Calculated properties

At the DD-RSH-CAM level, Si substituting for O in α-niobium dioxide (16f site, 3-fold Nb coordination, ⟨d⟩ = 2.04 Å) (remark: this charge state isn't settled) shows a minimum Si–O interatomic distance in charge state 0 of 1.75 Å and a Si off-site displacement, q = 0 of 1.36 Å. At the HSE06 hybrid DFT level, Si substituting for O in bixbyite lanthanum oxide (remark: this charge state isn't settled) shows a minimum Si–O interatomic distance in charge state +6 of 1.63 Å, a Si off-site displacement, q = +6 of 2.54 Å, a minimum Si–O interatomic distance in charge state +5 of 1.63 Å, a Si off-site displacement, q = +5 of 2.59 Å, a minimum Si–O interatomic distance in charge state +4 of 1.68 Å and a Si off-site displacement, q = +4 of 2.56 Å.